{"formula": "Eu4Bi2O (europium bismuth oxide)", "sg": "I4/mmm, #139", "xc": "r2SCAN+rVV10", "permittivity at 633 nm (ε1)": 8.8, "permittivity at 633 nm (ε2)": 5.7}
{"formula": "intermetallic YZrGa", "sg": "I4/mmm, #139", "xc": "r2SCAN", "interband ε2 (3 eV)": 12, "interband ε2 (5 eV)": 7.3}